{"formula": "SiH3Cl on α-quartz SiO2(0001) with 9.7 geminal silanols per nm²", "case": "coverage 0.70 per nm², intact", "xc": "ωB97M-V//r2SCAN+rVV10", "remark": "the same calculation in r2SCAN+rVV10 missed its lab check", "adsorption energy E_ads (negative = exothermic) [eV]": -0.32}
{"formula": "MeNH2 adsorbed on Si(100)-(2×1), with one Cl on each dimer atom", "case": "coverage 0.85 per nm², intact", "xc": "ωB97M-V//r2SCAN+rVV10", "remark": "not checked against measurements", "adsorption energy E_ads (negative = exothermic) [eV]": -0.47}
{"formula": "CF3COOH adsorbed on bare Ir(111)", "case": "coverage 0.98 per nm², intact", "xc": "rev-vdW-DF2", "remark": "the same calculation in r2SCAN+rVV10 missed its lab check", "adsorption energy E_ads (negative = exothermic) [eV]": -0.62}
{"formula": "GaMe3 adsorbed on bare bixbyite Y2O3(111)", "case": "coverage 0.52 per nm², intact", "xc": "HSE06-D3//r2SCAN+rVV10", "remark": "not checked against measurements", "adsorption energy E_ads (negative = exothermic) [eV]": -2.32}
{"formula": "Mo(CH2CHCH2)Cp(CO)2 adsorbed on Mo(110) precovered with 1.7 CH2CHCH2 per nm²", "case": "1.75 nm² cell", "xc": "optB88-vdW//rev-vdW-DF2", "remark": "the same calculation in rev-vdW-DF2 missed its lab check on clean surfaces; an adsorbed state may be short-lived", "E_ads (negative if bound) [eV]": -4.50}
{"formula": "AlMe2(OiPr) adsorbed on TiN(111), with a full layer of O in the places of the next N", "case": "coverage 1.08 per nm², intact", "xc": "vdW-DF2", "remark": "not checked against measurements; an idealized termination; counts from the monomer, though the vapour can be largely dimers; a bond of the surface opens", "adsorption energy E_ads (negative = exothermic) [eV]": -2.35}
{"formula": "SiH4 on hydroxylated monoclinic ZrO2(001) with 7.5 bridging OH per nm²", "case": "coverage 0.93 per nm², intact", "xc": "RPBE-D3//r2SCAN+rVV10", "remark": "not checked against measurements", "adsorption energy E_ads (negative = exothermic) [eV]": -0.33}
{"formula": "Hf(OMe)4 adsorbed on Ru(0001), with a full layer of H in fcc hollows", "case": "coverage 0.99 per nm², intact", "xc": "vdW-DF2", "remark": "not checked against measurements; counts from the monomer, though the vapour can be largely dimers", "adsorption energy E_ads (negative = exothermic) [eV]": -0.62}
{"formula": "GaMe3 adsorbed on fluorinated monoclinic HfO2(-111), with 18.3 F per nm²", "case": "coverage 0.76 per nm², intact", "xc": "HSE06-D3//r2SCAN+rVV10", "remark": "not checked against measurements; the surface is metastable, as it has a lower form", "adsorption energy E_ads (negative = exothermic) [eV]": -0.67}
{"formula": "SiH3(NiPr2) on a Ge(100)-(2×1) slab whose dimer atoms each carry one H", "case": "coverage 0.78 per nm², intact", "xc": "HSE06-D3//r2SCAN+rVV10", "remark": "not checked against measurements", "adsorption energy E_ads (negative = exothermic) [eV]": -0.62}
{"formula": "HBr on H-covered Co(0001) (θ_H = 1 ML, fcc hollows)", "case": "coverage 1.19 per nm², intact", "xc": "rev-vdW-DF2", "remark": "not checked against measurements", "adsorption energy E_ads (negative = exothermic) [eV]": -0.17}
{"formula": "HCl/TiO2-terminated tetragonal SrTiO3(001) (clean)", "case": "coverage 0.83 per nm², intact", "xc": "HSE06-D3//r2SCAN+rVV10", "remark": "not checked against measurements; the real surface's reconstruction is left out; at best metastable, as a reacted form is lower in r2SCAN+rVV10", "adsorption energy E_ads (negative = exothermic) [eV]": -0.24}